Simulation summary

Crystal & System & Method & Distance from the O atom to its nearest neighbour, N (charge +2) [Å] & Distance from the O atom to its nearest neighbour, N (charge +1) [Å] \\
\hline
wurtzite indium mononitride & O interstitial & DD-RSH-CAM & 1.23 & 1.34 \\